At the r²SCAN on r²SCAN+rVV10 geometries level, intact adsorbed MeSO3H on OH-terminated amorphous Al2O3 (7.2 OH nm⁻²) (surface coverage 0.90 nm⁻²) (remark: one small patch, and a learned potential made the glass; the surface is metastable, as it has a lower form; at best metastable, as a reacted form is lower) shows a ΔE_vac (adsorbate-covered minus adsorbate-free surface) of 0.01 eV.

According to r²SCAN on r²SCAN+rVV10 geometries, reacted Si2H6 (split into H5Si2 (on O) and H (on Si)) on dried a-SiO2 slab with a free OH coverage of 1.4 nm⁻² and strained Si exposed at the surface (surface coverage 0.69 nm⁻²) (remark: one small patch, and a learned potential made the glass; the surface is metastable, as it has a lower form; other products may be lower) has a ΔE_vac (adsorbate-covered minus adsorbate-free surface) of -0.17 eV.